Simulation summary

Task: estimate the PBEsol result for monoclinic Zn5S3Te2 (space group C2, #5) (under uniaxial strain of +1% in the [010] direction).
Answer: harmonic mean of the directional hole effective masses 0.299 m0, strain energy per atom 0.360 meV atom⁻¹ and uniaxial stress (tension positive) 0.522 GPa

Q: What does PW91 give for hexagonal MgZn2O3 (space group P63mc, #186) (external pressure of 6 GPa)?
A: The harmonic mean of the directional hole effective masses is 0.720 m0.

Task: estimate the PBEsol result for orthorhombic MgZn3Cl8 (space group Immm, #71).
Answer: harmonic mean of the directional hole effective masses 1.384 m0

Task: estimate the PBEsol result for WO3 (space group Cmcm) (-2% uniaxial strain along [100]) (remark: doubtful).
Answer: harmonic mean of the directional hole effective masses 1.626 m0

Q: What does PBE+D3(BJ) give for monoclinic Sn2SSe3 (space group C2/m, #12) (under biaxial strain of +1% in the (100) plane) (remark: doubtful)?
A: The harmonic mean of the directional hole effective masses is 0.594 m0.

Task: estimate the WC result for tetragonal Zr3Ti2O10 (space group I4/mmm, #139) (remark: doubtful).
Answer: harmonic mean of the directional hole effective masses 0.661 m0

Task: estimate the PBE result for orthorhombic Ba2TiSnO6 (space group Amm2, #38) (under uniaxial strain of +2% in the [001] direction) (remark: doubtful).
Answer: harmonic mean of the directional hole effective masses 1.220 m0

Q: What does BLYP give for cubic perovskite lead metastannate (external pressure of 9 GPa) (remark: doubtful)?
A: The harmonic mean of the directional hole effective masses is 1.496 m0.

Q: What does PBEsol give for trigonal Zn2SSe (space group P3m1, #156)?
A: The harmonic mean of the directional hole effective masses is 0.306 m0.

Task: estimate the r2SCAN result for monoclinic In2GaYN4 (space group Pm, #6) (external pressure of 3 GPa).
Answer: harmonic mean of the directional hole effective masses 1.833 m0

Task: estimate the WC result for monoclinic Ba3Al2TiO8 (space group Cm, #8) (remark: doubtful).
Answer: harmonic mean of the directional hole effective masses 3.111 m0

Q: What does rev-vdW-DF2 give for moschelite (HgI) (space group I4/mmm)?
A: The harmonic mean of the directional hole effective masses is 0.546 m0.